Q: What does optB88-vdW+U give for BeHgZn3Se5 (C222) (C2 configuration, 40% heteroatomic pairs) (remark: doubtful: it includes the strain energy of another functional's geometry)?
A: The energy measured from that of the Imm2 ordering with an unlike-pair fraction of 40% is 2.238 meV atom⁻¹.

Task: estimate the Stillinger-Weber (force field) result for ordered Cd0.8Zn0.2Se0.6S0.2Te0.2 (C2) (C2 configuration, 40% heteroatomic pairs).
Answer: energy measured from that of the Imm2 ordering with an unlike-pair fraction of 40% -1.399 meV atom⁻¹